r2SCAN+rVV10 gives InSiPS2 (P21212) a theoretical density of 3.15 g cm⁻³, a signed distance to the hull of all other phases (positive above) of 58 meV per atom and a cohesive energy of 3.97 eV/atom.